Computed values

compound  system  functional  remark  electron affinity (EA) [eV]
ScSbSe2Te  sheet, +2% biaxial strain in its plane  HSE06  doubtful  4.1
GeSSe  sheet  r2SCAN  -  5.7